Computed values

[DFT-r2SCAN] an extra Tl atom in amorphous Al2O3, charge +1, mean over cells' lowest sites (remark: a learned potential made the glass): Bader charge of Tl = 0.72 e, net spin moment = 0.0 μB